When BaTiO3 (space group Amm2) (+1.5% biaxial strain in the (010) plane, other dimensions held) is calculated with rigid-ion Morse (force field) (remark: doubtful), the energy relative to the unstrained cell is 6.857 meV/atom and the mean in-plane stress, positive in tension is 5.517 GPa. When TaAl5 (space group R-3c) (+2.25% uniaxial strain along [0001]) is calculated with EAM (force field) (remark: doubtful: it relaxed to a cell whose proportions differ from the given one's by over 8%), the energy relative to the unstrained cell is 2.035 meV/atom and the uniaxial stress, positive in tension is 1.697 GPa. When rhombohedral PbSi5N8 (space group R-3m, #166) (ε_biax = +4.5% in the (0001) plane) is calculated with PET-OMat-S (machine-learned potential), the energy relative to the unstrained cell is 65.01 meV/atom and the mean in-plane stress, positive in tension is 22.15 GPa. When trigonal CaGaGeH (space group P3m1, #156) (ε_biax = -1% in the (0001) plane) is calculated with PET-OMAD-S (machine-learned potential), the energy relative to the unstrained cell is 1.658 meV/atom and the mean in-plane stress, positive in tension is -1.575 GPa.